First-principles data

- rhombohedral CaZnHf₂O₆ (R3̄), partner: Ru(0001): r2SCAN with HSE06's edges Schottky barrier for electrons against Ru(0001) by r2SCAN with HSE06's edges 2.87 eV, Schottky barrier for holes against Ru(0001) by r2SCAN with HSE06's edges 2.91 eV